First-principles data

## α-cristobalite SiO2(101) with 4.9 Q³ silanols/nm², C atom (in C6H20N4Ta; bonded to 3 H and N; one of 6 alike) of the adsorbed product of the step O-Ta(NMe2)4* + NH3 → O-Ta(NH2)(NMe2)3* + HNMe2 (earlier: Ta(NMe2)5 binds at O-H and loses NMe2 as HNMe2), surface coverage 0.61 nm⁻²
r2SCAN+rVV10 results
remark: the product may have lower forms
minimum C–H bond length: 1.09 Å
d_max(C–H): 1.10 Å
d(C–N): 1.45 Å
height relative to the topmost heavy atom of the surface before adsorption: 4.5 Å

## clean Cu(110), C atom (in C2H6Al; bonded to 3 H and Al) of the adsorbed product of the step AlMe3 → AlMe2* + Me*, surface coverage 0.93 nm⁻²
r2SCAN+rVV10 results
remark: the product may have lower forms
minimum C–H bond length: 1.09 Å
d_max(C–H): 1.10 Å
d(C–Al): 1.98 Å
height relative to the topmost heavy atom of the surface before adsorption: 2.7 Å